Simulation summary

amorphous InGaZnO4 with a surface OH density of 6.9 nm⁻², band of the Ga-O stretch of OH bonded to Ga and Mo (one mode per cell) at the reacting site before the step O-MoO2Cl* + H2O → O-MoO2(OH)* + HCl (earlier: MoO2Cl2 binds at O-H and loses Cl as HCl), computational cell 1.2 nm² in area | PBEsol (remark: not checked against measurements; one small patch, and a learned potential made the glass) | infrared intensity I_⊥ (per cell, field perpendicular to the surface plane): 18 km/mol
tetragonal (P42/nmc) HfO2 with La on 12.5% of the cation sites and F on 6.25% of the anion sites, stress-free, one quasi-random Hf28La4O60F4 cell | HSE06 (remark: not checked against measurements; the tetragonal cell is distorted, and is tetragonal only on average) | ε_∞ (mean): 4.29
F-terminated amorphous Al2O3 (7.2 F nm⁻²), surface Al atom (bonded to 4 O and F; 6.3 Å below the adsorbate-free surface's top heavy atom) beside intact adsorbed MgCp2, at a coverage of 0.90/nm² | r2SCAN+rVV10 (remark: one small patch, and a learned potential made the glass; the surface is metastable, as it has a lower form; partly dissociated, with a bond stretched by over 18%; a bond of the surface opens) | minimum Al–O bond length: 1.78 angstrom | max. Al-O bond distance: 1.80 angstrom | d(Al–F): 2.06 angstrom
a free-standing (001) film of 6 cation layers cut from monoclinic (P21/c) HfO2, 2×1 cell, bare, doped with 2 In for Hf and 1 O vacancy per 53 Å² cell, dopants in the middle layers | r2SCAN+rVV10 (remark: not checked against measurements) | E_sol per In (bixbyite In2O3 → monoclinic HfO2): 1.043 eV per In | absolute change in vacuum-level offset upon doping: 0.51 eV
hexagonal La2O3 (P-3m1), Si on La's site next to Zr on La's site, charge +2, C1 but nearly Cs symmetry, local vibrational mode: the 3rd highest of 4 found about its light atoms, mainly a stretch of O-Si | RPBE at r2SCAN's lattice (remark: its lab check passed, but had no case like this) | mode frequency (harmonic): 790 cm-1
reaction AlH2(acac)* → AlH(acac)* + H* on Al-terminated Ni2Al3(10-11), acac: acetylacetonate | optB88-vdW//rev-vdW-DF2 (remark: the same calculation in rev-vdW-DF2 missed its lab check) | energy of the activated complex relative to the reactant in the gas phase: -2.69 eV
step Al(CH3CH(CH2)CH3)2(EtCp)* ⟶ Al(CH3CH(CH2)CH3)2* + (EtCp)* over Al-terminated NiAl(100) | harmonic transition-state theory on rev-vdW-DF2 (remark: this method missed its lab check on barriers; a bond is so stretched that an adsorbate may be little more than its pieces; an adsorbate's ring lies on the surface, and has nearly left its metal; the path may not begin at the reactant's pose; further bonds break past the saddle) | log10(k_1/s⁻¹), forward step, T = 200 °C: 6.4 | log10(k_1/s⁻¹), forward step, T = 300 °C: 7.5 | log10(k_1/s⁻¹), forward step, T = 400 °C: 8.3
monoclinic hafnia (#14), hydrogen–barium defect pair (H_i–Ba_Hf), total magnetic moment 0 μB for q = +1 and 1 μB for q = 0 | HSE06 (remark: one charge is never the lowest (negative U); the host also self-traps holes; from an extrapolated curve; such barriers missed their lab check, and real ones can be far lower) | classical hole-capture energy barrier from the crossing of the configuration-coordinate curves, initial charge 0: 0.18 eV | Marcus barrier height for hole trapping at the defect with charge 0: 0.25 eV
a-In-Ga-Zn-O (In:Ga:Zn = 2:3:1) containing an O_i defect, mean of the values at the individual sites | HISS + transition-state theory with r2SCAN prefactors (remark: a learned potential made the glass; not checked against measurements; it may sooner change its charge at some sites; a lower hop is often missed) | log₁₀(k/s⁻¹) for the lowest-barrier hop of the excess oxide ion, q = -2, 100 °C: 0.6 | log₁₀(k/s⁻¹) for the lowest-barrier hop of the excess oxide ion, q = -2, 250 °C: 4.1 | log₁₀(k/s⁻¹) for the lowest-barrier hop of the excess oxide ion, q = -2, 400 °C: 6.1
amorphous oxide with a metal composition of In:Ga:Zn = 1:2:1, Zn atom (bonded to 4 O; 2.58 Å from the defect) at an O vacancy with two H 2.2 and 4.7 Å away (charge +2; as one H on metal and a hydroxyl; the missing O was bonded to 2 In, 1 Ga and 1 Zn; the metals nearest to the vacant site are Zn at 2.0 Å, Ga at 2.1 Å, In at 2.5 Å, In at 2.9 Å and Ga at 3.2 Å) | r2SCAN (remark: not checked against measurements; a learned potential made the glass; without the cell's charged background, about 0.2 eV higher per unit of positive charge; with the core hole its sign may differ) | Zn 1s binding energy shift in the initial-state approximation, relative to the Zn mean in the pristine film: -0.32 eV | Zn 1s binding energy shift in the initial-state approximation, relative to the same atom without the defect: 0.04 eV
OH-terminated bixbyite In2O3(111) with a bridging OH density of 3.4 nm⁻², Ti atom (in C9H21O3Ti; bonded to 3 O, and to O of the surface) of the adsorbed product of the step O-H* + Ti(OiPr)4 → O-Ti(OiPr)3* + iPrOH, at a coverage of 0.56/nm² | r2SCAN+rVV10 (remark: the product may have lower forms) | minimum Ti–O bond length: 1.80 angstrom | max. Ti-O bond distance: 1.91 angstrom | adsorbate–substrate bond distance d(Ti–O): 1.70 angstrom | height above the topmost non-hydrogen atom of the adsorbate-free surface: 1.3 angstrom
second transition state in the aqueous cleavage of the Si-F bond of Si(OH)3-F by OH⁻, 4 further explicit waters, etchant at 1 mol/L, associative path; at this point: Si-F breaks | B3LYP-D4/C-PCM | Si–F(leaving group) distance: 2.128 angstrom | magnitude of the imaginary frequency ν‡: 162 cm-1
wurtzite-type ZnO containing 2.08 at.% substitutional sulfur on an anion basis, σ = 0, Zn48O47S cell, uniform +P → layered hexagonal → −P switching | HSE06 on r2SCAN+rVV10 geometries | calculated band gap (at the transition state): 2.43 eV
zircon-type hafnium orthosilicate, hydrogen–titanium defect pair (H_i–Ti_Hf), defect charge 0, C1 point symmetry | PBEsol at r2SCAN's lattice | length of the defect's H-O bond: 1.006 angstrom | H···A distance (A = nearest acceptor faced by the defect H, here O): 1.975 angstrom
gaseous Ni(CO)3(NH3), name: amminetricarbonylnickel | CCSD(T)//ωB97X-D3(BJ) (remark: not checked against measurements; a large triples correction) | IE_v: 7.90 eV | adiabatic ionisation potential (AIP): 7.49 eV
wurtzite GaN (P63mc), Mn on Ga's site next to Sc on Ga's site, charge 0, spin 2, about Cs symmetry, nucleus: Sc with 4 N at 2.05 to 2.09 Å, part of the defect, 3.17 Å from the atom with the most spin | r2SCAN on HSE06 geometries | Voronoi spin population of the atom: 0.011 electrons
bare InP (110) substrate, C atom (in C2H5; bonded to 3 H and C) of the adsorbed product of the step ZnEt2 → ZnEt* + Et*, at a coverage of 0.68/nm² | r2SCAN ΔSCF on r2SCAN+rVV10 geometries (remark: its lab check passed, but had no case like this; the product may have lower forms) | C 1s binding energy (referenced to the vacuum level of the adsorbate-free surface, calibrated to one measured line): 289.23 eV
GeSe in the amorphous state, reaction Ge-Se + H2 → Ge-H + H-Se of one molecule with one Ge-Se bond, one representative site, d(Ge–Se) = 2.52 Å, ∠Ge–Se–Ge = 109°, attacked Ge bound to 3 Se, leaving Se to 2 Ge | rev-vdW-DF2 on r2SCAN+rVV10 geometries (remark: barely checked against measurements; a learned potential made the glass; probably about 0.2 eV too low, to judge by coupled cluster on molecules; the attacked bond doesn't fully break; includes a lasting rearrangement of the glass) | E_TS (vs. free gas + empty glass): 1.70 eV
gaseous Si(OH)(OtBu)2, name: bis(tert-butoxo)(hydroxo)silicon | G0W0@ωB97X-D3(BJ)//ωB97X-D3(BJ) (remark: not checked against measurements) | ionisation energy of occupied level 19, counted from the highest, degenerate levels grouped: 17.8 eV | ionisation energy of occupied level 20, counted from the highest, degenerate levels grouped: 18.7 eV | ionisation energy of occupied level 21, counted from the highest, degenerate levels grouped: 19.6 eV | ionisation energy of occupied level 22, counted from the highest, degenerate levels grouped: 22.5 eV | ionisation energy of occupied level 23, counted from the highest, degenerate levels grouped: 25.0 eV | ionisation energy of occupied level 24, counted from the highest, degenerate levels grouped: 30.7 eV
gaseous Si(NMe2)3(NEtMe), name: tris(dimethylamino)(ethylmethylamino)silane | binary-encounter-Bethe (BEB) theory on G0W0 levels//ωB97X-D3(BJ) (remark: not checked against measurements) | total ionisation cross section σ_ion for 50 eV electrons: 39.2 Å² | total ionisation cross section σ_ion for 70 eV electrons: 41.3 Å² | total ionisation cross section σ_ion for 100 eV electrons: 40.0 Å² | total ionisation cross section σ_ion for 200 eV electrons: 31.5 Å² | total ionisation cross section σ_ion for 500 eV electrons: 18.3 Å² | total ionisation cross section σ_ion for 1000 eV electrons: 11.1 Å²
reaction of adsorbed Al(N(CH3)2)3 with adsorbed RuCl2(CO)3 to give adsorbed Al(N(CH3)2)3Cl and RuCl(CO)3 on the Al/Ru-terminated (110) surface of RuAl | harmonic transition-state theory on optB88-vdW//rev-vdW-DF2 (remark: the same calculation in rev-vdW-DF2 missed its lab check on barriers; the saddle is only one stage's, and another may be higher; a much lower path may exist; DFT didn't follow the whole path) | common logarithm of the rate constant of the forward reaction in s⁻¹ per site, at 200 °C and unit coverages: -17.4 | common logarithm of the rate constant of the forward reaction in s⁻¹ per site, at 300 °C and unit coverages: -12.1 | common logarithm of the rate constant of the forward reaction in s⁻¹ per site, at 400 °C and unit coverages: -8.3 | 300 °C reverse rate constant per site at unit coverages, log10(k/s⁻¹): -14.8
the gas-phase protolysis SiCl(CH3)3 + CH3SH → SiCl(CH3)2(SCH3) + CH4 | transition-state theory with Eckart tunneling on r2SCAN-D4//ωB97X-D3(BJ) (remark: the same calculation in ωB97M-V missed its lab check on rates) | log10 rate constant (cm3 molecule-1 s-1, 100 °C, high-P limit): -41.8 | log10 rate constant (cm3 molecule-1 s-1, 200 °C, high-P limit): -36.1 | log10 rate constant (cm3 molecule-1 s-1, 300 °C, high-P limit): -32.3 | log10 rate constant (cm3 molecule-1 s-1, 400 °C, high-P limit): -29.6
Ni on the Pt site with a neighbouring Se vacancy in a free-standing 1T-PtSe2 monolayer | r2SCAN+rVV10 (remark: such values missed their lab check) | (−2/−1) thermodynamic transition level above the valence band edge: 2.23 eV | (−2/−1) thermodynamic transition level below the conduction band edge: -0.66 eV | (-1/-2) charge transition level relative to the vacuum level: -3.72 eV
amorphous indium-zinc oxide (1:3 In:Zn), O atom (bonded to 5 Zn; 3.42 Å from the defect) at an O vacancy holding one H (charge +1; as H on metal; the missing O was bonded to 1 In and 3 Zn; nearest metals Zn at 1.8 Å, Zn at 2.0 Å, In at 2.4 Å, Zn at 2.5 Å and Zn at 3.0 Å) | LAK on r2SCAN geometries (remark: such values missed their lab check; a learned potential made the glass; the sign means little, as η is near 1) | ¹⁷O quadrupole coupling constant (C_Q): -1.32 MHz